Calculated properties

[HSE06-D3(BJ)//r2SCAN+rVV10] α-cristobalite SiO2(101) with 4.9 single silanols per nm², reaction O-H* + SbBr3 → O-SbBr2* + HBr (first ligand exchange), 1.63 nm² cell (remark: not checked against measurements): adsorption energy before reaction (negative if bound) = -0.90 eV, reaction energy (from the separated reactants to the separated products) = 0.25 eV, reaction energy (from the separated reactants to the separated products, at the best site found) = 0.04 eV, reaction energy (from the separated reactants to the adsorbed products, before desorption) = -0.36 eV, desorption energy of the gaseous product = 0.60 eV
[RPBE//r2SCAN+rVV10] clean Ge(111)-2×2 with adatoms, reaction GeH3C4H9(g) → GeH2C4H9* + H* (dissociative adsorption; GeH2C4H9 goes to the Ge adatom and H to the Ge rest atom) at an adatom and the nearest rest atom (bare Ge and bare Ge), 1.66 nm² cell (remark: not checked against measurements): adsorption energy before reaction (negative if bound) = 0.33 eV, reaction energy (from the separated reactants to the product) = -0.32 eV
[rev-vdW-DF2//r2SCAN+rVV10] Si(111):Cl with one Cl per top Si, etch step F(g) → F (on the site's own Si), with none of the surface's bonds parted (the first reaction of F• near the Si-Si back bond of (*Si)3SiCl), 1.15 nm² slab cell (remark: not checked against measurements; the gas has taken charge in one state, which semilocal DFT tends to put too low): adsorption energy before reaction (negative if bound) = -0.86 eV
[HSE06-D3(BJ)//r2SCAN+rVV10 with a CCSD(T) cluster correction] NH2/NH-terminated β-Si3N4(0001) (6.0 and 6.0 nm⁻², respectively), reaction Si-N-H* + AlCl3 → Si-N-AlCl2* + HCl (next cycle's ligand exchange; following N-H* + SiCl4 → N-SiCl3* + HCl and then N-SiCl3* + NH3 → N-SiCl2(NH2)* + HCl and then N-SiCl2(NH2)* + NH3 → N-SiCl(NH2)2* + HCl and then N-SiCl(NH2)2* + NH3 → N-Si(NH2)3* + HCl; the grafted Si is bonded to one NH of the surface), A_cell = 1.50 nm² (remark: not checked against measurements): adsorption energy before reaction (negative if bound) = -2.52 eV, reaction energy (from the separated reactants to the separated products) = -1.47 eV, reaction energy (from the separated reactants to the adsorbed products, before desorption) = -1.73 eV, desorption energy of the gaseous product = 0.25 eV